{"compound": "CuO", "space_group": "No. 87", "system": "neutral Cu vacancy, supercell of 32 atoms", "method": "r²SCAN+D3(BJ)", "density of electronic states g(E) within roughly 0.4 eV on either side of the Fermi level [states/eV per atom]": 0.491}
{"compound": "InAsS₃", "system": "As-site Si in a sheet, 1 out of 4", "method": "r2SCAN", "a [Å]": 3.674, "b-axis length [Å]": 6.331, "height difference Δz between the highest and lowest atoms [Å]": 6.289, "average nearest-neighbor distance at the 3-coordinate dopant site [Å]": 2.288, "areal strain based on area per atom [%]": -1.106}
{"compound": "In₂GaAs₂Sb", "space_group": "No. 119", "system": "(100) slab, t_film = 4.3 Å", "method": "r2SCAN", "theoretical electronic band gap [eV]": 0.9}
{"compound": "BaCo2B2", "space_group": "I4/mmm", "system": "(101) surface, 13.7 Å film", "method": "LDA", "density of electronic states g(E) within roughly 0.2 eV on either side of the Fermi level [states/eV per atom]": 0.483}
{"compound": "Rh₂CoAl₄", "space_group": "No. 123", "system": "neutral Ar interstitial, supercell of 28 atoms", "method": "r2SCAN", "greatest distance moved by any host atom [Å]": 2.731}
{"compound": "Ta₂TiC₃", "space_group": "No. 164", "system": "neutral Ti vacancy, supercell of 48 atoms", "method": "r²SCAN+SOC", "density of electronic states g(E) within roughly 0.4 eV on either side of the Fermi level [states/eV per atom]": 0.259}
{"compound": "Ba2Au3Zn4Ge", "space_group": "P-4m2", "system": "Ag substituting for Au (5-fold site), 16.7% Ag", "method": "PBEsol", "density of electronic states g(E) within roughly 0.4 eV on either side of the Fermi level [states/eV per atom]": 0.471}
{"compound": "epsilon-MoO₃", "system": "Mo-site Ru, 1 out of 8", "method": "rVV10", "substitutional energy [eV]": 5.4}
{"compound": "Ti₄VN₄", "space_group": "No. 87", "system": "(001) slab, t_film = 8.4 Å", "method": "r2SCAN", "nearest-neighbor distance averaged over all atoms [Å]": 2.018, "vertical distance between the film's topmost and bottommost nuclei [Å]": 6.513, "minimum nearest-neighbour distance [Å]": 1.989}
{"compound": "chalcopyrite CdSnP₂", "system": "Sn-site Mo, 1 out of 8", "method": "GAM", "total spin magnetic moment of the cell [μ_B]": 1.997, "largest on-site spin moment [μ_B]": 1.451}
{"compound": "In2Ge2O7", "space_group": "Fd-3m", "system": "Cu substituting for Ge, 1 in 8", "method": "r2SCAN", "total spin magnetic moment of the cell [μ_B]": 1, "largest on-site spin moment [μ_B]": 0.483}
{"compound": "Pt₂CuZn", "space_group": "No. 166", "system": "(112̄0) slab, t_film = 4.1 Å", "method": "HSE06", "density of electronic states g(E) within roughly 0.2 eV on either side of the Fermi level [states/eV per atom]": 0.493}
{"compound": "Hf₄GaSnN₂", "space_group": "No. 187", "method": "r2SCAN", "ΔHf [eV per atom]": -1.1}
{"compound": "Ti₃Co₂Cu", "space_group": "No. 123", "system": "(110) slab, t_film = 4.2 Å", "method": "PBEsol", "surface energy [J/m2]": 1.9}
{"compound": "Co₄Zn", "space_group": "No. 87", "system": "(110) slab, t_film = 3.9 Å", "method": "r²SCAN+SOC", "net magnetic moment μ [Bohr magnetons per atom]": 1.5}
{"compound": "ScSeS", "space_group": "No. 4", "system": "(100) slab, t_film = 14.7 Å", "method": "WC", "remark": "doubtful: the cells may differ in a second way, such as a distortion that only some of them made, so their differences needn't come from the stated change", "conduction band minimum below the vacuum level [eV]": 3.8}